First-principles data

Ga2Al2As3Sb (space group P3m1) was studied in HSE06, where its calculated energy gap equals 0.61 eV. Within LDA, RuCoIr6 (space group P4/mmm, no. 123) is found to have a calculated energy gap of 0.00 eV. Within LDA, Cu8Ge (space group I4/mmm, no. 139) is found to have a calculated energy gap of 0.00 eV. Within vdW-DF-cx, SrBi2S4 (space group R-3m) (on the lattice of CaBi2S4) is found to have a calculated energy gap of 0.99 eV. Within HSE12s, Sr2YFe3O9 (space group P-3m1, no. 164) is found to have a calculated energy gap of 0.00 eV. Within HSE06, V6CSe2 (space group C2/m, no. 12) is found to have a calculated energy gap of 0.00 eV. Within HISS, K3Ag3SbAs (space group R3m) (at 1.5 GPa) is found to have a calculated energy gap of 1.86 eV. Within HSE06+D3, Ga4Al4Se7S (space group P3m1) (+4.5% biaxial strain in the (0001) plane) is found to have a calculated energy gap of 0.99 eV. Within r²SCAN, Ga2Al6N4Sb3As (space group Cm) (+4.5% uniaxial strain along [010], other dimensions held) is found to have a calculated energy gap of 0.00 eV. Within LDA, GeI3 (space group R-3, no. 148) (under 2 GPa) is found to have a calculated energy gap of 1.22 eV. Ti8Rh (space group I4/mmm, no. 139) was studied in BEEF-vdW, where its calculated energy gap equals 0.00 eV. C14H26NiO6 (space group P-1) was studied in vdW-DF2, where its calculated energy gap equals 1.66 eV.